Simulation summary

- amorphous form of InGaZnO4, In atom (neighbours O at 2.10, 2.20, 2.23, 2.24 and 2.41 Å; H at 1.80 Å; nearest metal Zn at 3.09 Å; 1.8 Å from the defect) at an O vacancy holding one H (charge -1; as H on metal; the missing O was bonded to 3 In and 1 Ga; nearest metals Ga at 1.5 Å, Zn at 1.9 Å, Ga at 2.2 Å, Zn at 3.2 Å and Ga at 3.3 Å): r2SCAN ΔSCF (remark: not checked against measurements; a learned potential made the glass; metals trap two of the electrons, and in HSE06 such forms are almost never as stable as charge +1; without the cell's charged background, about 0.2 eV higher per unit of positive charge) core-electron binding energy shift ΔCEBE of In 3d from the In mean in the defect-free film -0.29 eV